Calculated properties

Cd5HgS4Se2 [C2] by r2SCAN+D3(BJ) -> reciprocal of the direction-averaged inverse hole effective mass 0.662 m0, isotropic shear modulus μ (Hill approximation) 19.25 GPa, Hill-averaged Young's modulus 44.55 GPa, highest zone-center phonon frequency of the computed cell 325.7 cm^-1, Hill-averaged Poisson ratio 0.157, longitudinal sound velocity vl (polycrystalline) 2.707 km/s
InAl2Te3 [C2/m] by r2SCAN+D4 -> reciprocal of the direction-averaged inverse hole effective mass 0.495 m0
Al5P2AsSb2 [R3m] by r²SCAN -> reciprocal of the direction-averaged inverse hole effective mass 0.266 m0
ordered Cd0.25Mg0.75O [P-4m2] by PBEsol+SOC (remark: doubtful) -> reciprocal of the direction-averaged inverse hole effective mass 1.208 m0
In2Al2AsSb3 [Pmm2] by LDA -> reciprocal of the direction-averaged inverse hole effective mass 0.085 m0
indium arsenate (InAsO4) [I4_1/amd] by MS0 -> reciprocal of the direction-averaged inverse hole effective mass 3.226 m0
CsTlHfF6 [P312] by PBEsol (remark: doubtful) -> reciprocal of the direction-averaged inverse hole effective mass 5.211 m0
Sn7PbO12 [P1] by r2SCAN+rVV10 -> reciprocal of the direction-averaged inverse hole effective mass 1.229 m0, ΔH_mix relative to Pb2O3 (P21/c) and Sn2O3 (P21/c) 68.55 meV atom⁻¹
BaSrMgP2 [Cmc2_1] by r²SCAN -> reciprocal of the direction-averaged inverse hole effective mass 0.474 m0
KLi2As [R3m] by MS0 (remark: doubtful) -> reciprocal of the direction-averaged inverse hole effective mass 0.543 m0
Ba2AuO2I [R-3m] by r²SCAN (remark: doubtful) -> reciprocal of the direction-averaged inverse hole effective mass 4.596 m0
AgIn2GaF6 [P-3m1] by LDA (remark: doubtful) -> reciprocal of the direction-averaged inverse hole effective mass 1.378 m0